DFT results

SCAN predicts that GeBi2Se2Te2 (space group R3m) (remark: doubtful: it includes the strain energy of another functional's geometry) has a heat of formation of -0.18 eV per atom. r²SCAN gives PrLuAgZn (space group No. 99) (remark: doubtful: it includes the strain energy of another functional's geometry) a heat of formation of -0.34 eV per atom. MACE-MPA-0 (machine-learned potential) gives Cd$_{6}$As$_{3}$Bi (space group No. 166) a heat of formation of 0.08 eV per atom. SevenNet-0 (machine-learned potential) predicts that NiZnTe$_{2}$ (space group No. 160) has a heat of formation of -0.28 eV per atom. rVV10 predicts that C15 TaV2 (space group Fd-3m) (remark: doubtful: it includes the strain energy of another functional's geometry) has a heat of formation of -0.10 eV per atom. LDA gives TlNaO (space group No. 129) a heat of formation of -0.80 eV per atom. PBE+U gives Eu$_{2}$Au$_{12}$As$_{6}$P (space group No. 147) a heat of formation of -0.18 eV per atom. LDA predicts that MoReSe$_{4}$ (space group No. 187) (remark: doubtful: it includes the strain energy of another functional's geometry) has a heat of formation of -0.40 eV per atom. PBEsol predicts that HfZr2TiO8 (space group P-4m2) has a heat of formation of -3.41 eV per atom. PBE gives Ta$_{2}$MoSi$_{6}$ (space group No. 71) a heat of formation of -0.42 eV per atom. r²SCAN gives GaAlSb2 (space group Cm) a heat of formation of -0.24 eV per atom. PBEsol gives TiNb (space group No. 156) a heat of formation of 0.16 eV per atom.